ReB2-type tungsten diboride(10-10) surface (space group P6<sub>3</sub>/mmc, No. 194), terminated by WB<sub>2</sub> over WB<sub>2</sub> by r²SCAN → mean of the two principal surface stresses (tension positive) -3.4 N/m
cubic vanadium nitride(111) surface, terminated by half a layer of V over N by r²SCAN → mean of the two principal surface stresses (tension positive) 1.3 N/m
Pt2HfSi (space group Cmcm), (112) surface, ending in PtSi over PtHf by r²SCAN → mean of the two principal surface stresses (tension positive) 2.0 N/m
Ti2VAl3 (space group Cmmm), (110) surface, ending in half a plane of V over Al by r²SCAN → mean of the two principal surface stresses (tension positive) 0.9 N/m
Ta<sub>3</sub>Cr<sub>3</sub>C(100) surface (space group Fd-3m, No. 227), terminated by half a layer of Cr<sub>2</sub>C<sub>2</sub> over 2 Cr by r²SCAN → mean of the two principal surface stresses (tension positive) 0.1 N/m
SrAg<sub>2</sub>BiF<sub>8</sub>(-122) surface (space group P-1, No. 2), terminated by SrAg<sub>2</sub>BiF<sub>8</sub> over SrAg<sub>2</sub>BiF<sub>8</sub> by r²SCAN → mean of the two principal surface stresses (tension positive) 0.3 N/m
SrMg2Sb2 (space group P-3m1), (0001) surface, ending in Mg over Sb by r2SCAN+rVV10 → mean of the two principal surface stresses (tension positive) 0.3 N/m
BaCuBi(0001) surface (space group P6<sub>3</sub>/mmc, No. 194), terminated by half a layer of Ba over CuBi by r2SCAN+rVV10 → mean of the two principal surface stresses (tension positive) 0.2 N/m
rock-salt ScS (space group Fm-3m), (111) surface, ending in half a plane of S over Sc by r²SCAN → mean of the two principal surface stresses (tension positive) 1.4 N/m
La<sub>3</sub>Nb<sub>2</sub>N<sub>6</sub>(103) surface (space group I4/mmm, No. 139), terminated by La over 2 N by r²SCAN → mean of the two principal surface stresses (tension positive) 2.1 N/m
BaTeSe3 (space group Pnma), (001) surface, ending in Se over Ba by r2SCAN+rVV10 → mean of the two principal surface stresses (tension positive) 0.1 N/m
bcc thallium(100) surface, terminated by Tl over Tl by r²SCAN → mean of the two principal surface stresses (tension positive) 0.2 N/m
Lu2BiO2 (space group I4/mmm), (001) surface, ending in half a plane of Bi over Lu by r²SCAN → mean of the two principal surface stresses (tension positive) 0.2 N/m
rock-salt HgTe (space group Fm-3m), (100) surface, ending in HgTe over HgTe by r2SCAN+rVV10 → mean of the two principal surface stresses (tension positive) 1.3 N/m
AuGa2 (space group Fm-3m), (110) surface, ending in AuGa2 over AuGa2 by r²SCAN → mean of the two principal surface stresses (tension positive) 1.9 N/m
Co2TaAl (space group Fm-3m), (111) surface, ending in half a plane of Al over Co by r²SCAN → mean of the two principal surface stresses (tension positive) 1.8 N/m
FePd<sub>2</sub>(101) surface (space group I4/mmm, No. 139), terminated by half a layer of Fe over Pd by r²SCAN → mean of the two principal surface stresses (tension positive) 1.8 N/m
W<sub>5</sub>Ge<sub>3</sub>(101) surface (space group I4/mcm, No. 140), terminated by W over Ge by r²SCAN → mean of the two principal surface stresses (tension positive) 3.9 N/m
YNiBC(101) surface (space group P4/nmm, No. 129), terminated by Y over Ni by r²SCAN → mean of the two principal surface stresses (tension positive) 0.6 N/m
Ba<sub>2</sub>BiAlS<sub>5</sub>(011) surface (space group Pnma, No. 62), terminated by BaS over BiS<sub>2</sub> by r2SCAN+rVV10 → mean of the two principal surface stresses (tension positive) 0.1 N/m
Tl3PO4 (space group P63), (11-20) surface, ending in Tl over Tl by r²SCAN → mean of the two principal surface stresses (tension positive) 0.2 N/m
Tl<sub>3</sub>BiCl<sub>6</sub>(101) surface (space group P4<sub>2</sub>/m, No. 84), terminated by half a layer of Tl over Cl and Tl by r2SCAN+rVV10 → mean of the two principal surface stresses (tension positive) 0.1 N/m
LuIr<sub>3</sub>B<sub>2</sub>(0001) surface (space group P6/mmm, No. 191), terminated by half a layer of LuB<sub>2</sub> over 3 Ir by r²SCAN → mean of the two principal surface stresses (tension positive) -2.1 N/m
scheelite-type yttrium orthovanadate(101) surface, terminated by Y over O by r²SCAN → mean of the two principal surface stresses (tension positive) -0.1 N/m